Computed values

optB86b-vdW gives Au2Al in Cmmm, No. 65 a mean density of states in a window of roughly ±0.2 eV centred on EF of 0.221 states/eV per atom.

r2SCAN+rVV10 predicts that WTiS2Se2 in R3m, No. 160 (lattice parameters set to WSnS2Se2 values) has a mean density of states in a window of roughly ±0.2 eV centred on EF of 0.406 states/eV per atom.

DFT-PBEsol predicts that Sc2ZrGaC in P4/mmm, No. 123 has a mean density of states in a window of roughly ±0.2 eV centred on EF of 0.393 states/eV per atom, a G_VRH of 94.69 GPa, an E_Hill of 225.4 GPa, an elastic constant C11 of 265.8 GPa, an elastic constant C12 of 40.07 GPa and an elastic constant C13 of 42.42 GPa.

r2SCAN-L predicts that 1T-TaTe2 in P-3m1, No. 164 has a mean density of states in a window of roughly ±0.2 eV centred on EF of 0.617 states/eV per atom and a Fermi velocity averaged over the Fermi surface of 4.807 10⁵ m/s.

AM05 predicts that SnPbSi in P-3m1 (on the lattice of SnGeSi) has a mean density of states in a window of roughly ±0.2 eV centred on EF of 0.391 states/eV per atom.

rev-vdW-DF2 gives ZrMo3CN in Imm2, No. 44 a mean density of states in a window of roughly ±0.2 eV centred on EF of 0.515 states/eV per atom.

vdW-DF-cx gives YZrIr2Al in I-4m2 (+2.4% uniaxial strain along [001]) a mean density of states in a window of roughly ±0.2 eV centred on EF of 0.699 states/eV per atom and a uniaxial tensile stress (negative in compression) of 3.357 GPa.

DFT-HSE06 predicts that RbTaF3 in Pm-3m, No. 221 (ε_biax = -0.75% in the (001) plane) has a mean density of states in a window of roughly ±0.2 eV centred on EF of 0.895 states/eV per atom, a ΔE vs. the undeformed cell of 0.178 meV per atom and an average in-plane normal stress (+ tensile, − compressive) of -0.483 GPa.

DFT (LDA) predicts that NbO-type WN has a mean density of states in a window of roughly ±0.2 eV centred on EF of 0.295 states/eV per atom.

DFT-PBEsol gives D022 TaPd3 (ε_biax = +3% in the (001) plane) a mean density of states in a window of roughly ±0.2 eV centred on EF of 0.389 states/eV per atom, a Fermi velocity averaged over the Fermi surface of 5.021 10⁵ m/s, a ΔE vs. the undeformed cell of 25.62 meV per atom and an average in-plane normal stress (+ tensile, − compressive) of 8.428 GPa.

AM05 predicts that TiTaMo6 in Amm2, No. 38 has a mean density of states in a window of roughly ±0.2 eV centred on EF of 0.520 states/eV per atom.

TPSS gives PdAuNiIn in Pmmm, No. 47 a mean density of states in a window of roughly ±0.2 eV centred on EF of 0.269 states/eV per atom and a Fermi velocity averaged over the Fermi surface of 4.290 10⁵ m/s.

rVV10 predicts that TiSnS2Te2 in P3m1, No. 156 (lattice parameters set to ZrSnS2Te2 values) has a mean density of states in a window of roughly ±0.2 eV centred on EF of 0.330 states/eV per atom.

HSEsol+SOC predicts that La3In2 in Immm, No. 71 ((010) in-plane biaxial strain of -3.6%, no out-of-plane cell relaxation) has a mean density of states in a window of roughly ±0.2 eV centred on EF of 0.549 states/eV per atom, a ΔE vs. the undeformed cell of 28.65 meV per atom and an average in-plane normal stress (+ tensile, − compressive) of -4.437 GPa.

DFT-PBEsol predicts that L12 Pd3Cu has a mean density of states in a window of roughly ±0.2 eV centred on EF of 0.997 states/eV per atom, a G_VRH of 63.79 GPa, an E_Hill of 172.6 GPa, an elastic constant C11 of 244.8 GPa, an elastic constant C12 of 170.9 GPa and an elastic constant C44 of 91.90 GPa.

DFT-HSE06 gives MgYPd2 in P4/mmm, No. 123 a mean density of states in a window of roughly ±0.2 eV centred on EF of 0.374 states/eV per atom, a Fermi velocity averaged over the Fermi surface of 7.325 10⁵ m/s, a G_VRH of 34.51 GPa, an E_Hill of 91.85 GPa, an elastic constant C11 of 126.1 GPa and an elastic constant C12 of 66.69 GPa.

DFT-r2SCAN predicts that FeCo2PdN in P4/mmm (+3.38% shear strain between [110] and [001]) has a mean density of states in a window of roughly ±0.2 eV centred on EF of 0.571 states/eV per atom, a DOS spin polarization near EF of -74.99 %, a maximum site-projected spin moment of 2.938 Bohr magnetons, a ΔE vs. the undeformed cell of 3.173 meV per atom and a shearing stress of 2.713 GPa.

DFT-r2SCAN predicts that CuZn2Ga in P63/mmc, No. 194 (lattice parameters set to RhZn2Ga values) has a mean density of states in a window of roughly ±0.2 eV centred on EF of 0.277 states/eV per atom.

DFT-PBEsol gives MgTi2Ir3 in P4/mmm a mean density of states in a window of roughly ±0.2 eV centred on EF of 0.562 states/eV per atom, a G_VRH of 90.76 GPa, an E_Hill of 233.5 GPa, an elastic constant C11 of 344.1 GPa, an elastic constant C12 of 106.4 GPa and an elastic constant C13 of 137.9 GPa.

OFR2 predicts that YCu3Al2 in Cmmm, No. 65 has a mean density of states in a window of roughly ±0.2 eV centred on EF of 0.383 states/eV per atom.

DFT-HSE06 gives Cu6InSn in Fm-3m, No. 225 (lattice parameters set to Ag6InSn values) a mean density of states in a window of roughly ±0.2 eV centred on EF of 0.235 states/eV per atom.

DFT-HSE06 predicts that Zn2Al in P-3m1, No. 164 (remark: doubtful: the k-mesh, or the interpolation on it, may be too coarse) has a mean density of states in a window of roughly ±0.2 eV centred on EF of 0.206 states/eV per atom and a Fermi velocity averaged over the Fermi surface of 11.94 10⁵ m/s.

AM05 gives BaLaNi2Ru2Ge4 in C222, No. 21 a mean density of states in a window of roughly ±0.2 eV centred on EF of 0.620 states/eV per atom.

optB88-vdW+U gives Sr6AlFeO2 in Fm-3m (-1.5% uniaxial strain along [111]) a mean density of states in a window of roughly ±0.2 eV centred on EF of 1.213 states/eV per atom, a DOS spin polarization near EF of -62.24 % and a maximum site-projected spin moment of 3.551 Bohr magnetons.